Computed values

Within r²SCAN+rVV10, orthorhombic InSnBi intermetallic in Pnma is found to have a ΔE_f of 0.09 eV per atom.

Within r²SCANh, cubic TiSb12O20 in I23 is found to have a ΔE_f of -1.48 eV per atom.

Li4Ti5V3O16 in P2/m was studied in r²SCAN+U, where its ΔE_f equals -2.91 eV per atom.

Within r2SCAN, cubic SrTl7 intermetallic in Fm-3m is found to have a ΔE_f of -0.14 eV per atom.

Within r2SCAN, tetragonal magnesium nickel arsenide (MgNi5As2) in I4/mmm is found to have a ΔE_f of -0.08 eV per atom.

hexagonal Ni6ZnSn intermetallic in P-6m2 was studied in r2SCAN, where its ΔE_f equals -0.10 eV per atom.

Within r²SCAN+U, monoclinic magnesium manganese oxide (Mg2Mn3O8) in C2/m is found to have a ΔE_f of -2.26 eV per atom.

Within r2SCAN, rhombohedral barium lutetium bismuth oxide (Ba2LuBiO6) in R-3 is found to have a ΔE_f of -2.68 eV per atom.

triclinic manganese iron vanadium oxide (Mn3Fe4V6O24) in P-1 was studied in r²SCAN+U, where its ΔE_f equals -2.17 eV per atom.

Within r2SCAN, orthorhombic ordered Mg0.5Zn0.5S in Pna21 is found to have a ΔE_f of -1.31 eV per atom.

Within r²SCAN+rVV10, orthorhombic PbB4O7 in Pmn21 is found to have a ΔE_f of -2.48 eV per atom. As measured, PbB4O7 (Pmn21) has a formation enthalpy of -2.468 eV/atom (298 K).

Within r2SCAN, tetragonal tantalum silicide (Ta3Si2) in P4/mbm is found to have a ΔE_f of -0.61 eV per atom.